Simulation summary

MgSnAsP(010) slab [Cc], slab: large by the study of adsorption in HSE06+D4 (starting from r2SCAN's structures) → ΔE_ads(CO) at the HSE06-D4 level -0.72 eV
Sr₂ScCrAsO₃(001) slab [P4/nmm] by the study of adsorption in HSE06+D4 (starting from r2SCAN's structures) → ΔE_ads(CO) at the HSE06-D4 level -0.77 eV
Ag₂HgSiSeS₃(010) slab [Cm] by the study of adsorption in HSE06+D4 (starting from r2SCAN's structures) → ΔE_ads(CO) at the HSE06-D4 level -0.47 eV
Cs₂TcI₄Cl₂(101) slab [I4/mmm] by the study of adsorption in HSE06+D4 (starting from r2SCAN+rVV10's structures) → ΔE_ads(CO) at the HSE06-D4 level -0.19 eV